Computed values

* wurtzite GaN (P63mc), Zn on Ga's site next to interstitial F, charge -1, spin 1/2, about Cs symmetry, nucleus: Ga with 4 N at 1.94 to 1.95 Å, 4.14 Å from the atom with the most spin, mean of 2 alike: hybrid DFT (HSE06) quadrupole coupling eQVzz/h of ⁶⁹Ga 1.69 MHz, field-gradient asymmetry η 0.42, net spin on the atom (in its Voronoi cell) 0.002 electrons, net p spin on the atom (in its PAW sphere) 0.001 electrons, net d spin on the atom (in its PAW sphere) 0.001 electrons
* monoclinic gallia, substitutional osmium on the gallium site (OsGa), charge +1, spin 1, on the Ga site with 6 O at a mean 2.00 Å, about Cs symmetry, nucleus: Ga with 4 O at 1.82 to 1.90 Å, 3.36 Å from the atom with the most spin: hybrid DFT (HSE06) quadrupole coupling eQVzz/h of ⁶⁹Ga 21.9 MHz, field-gradient asymmetry η 0.08, net spin on the atom (in its Voronoi cell) 0.006 electrons, net s spin on the atom (in its PAW sphere) 0.002 electrons, net p spin on the atom (in its PAW sphere) 0.004 electrons, net d spin on the atom (in its PAW sphere) 0.001 electrons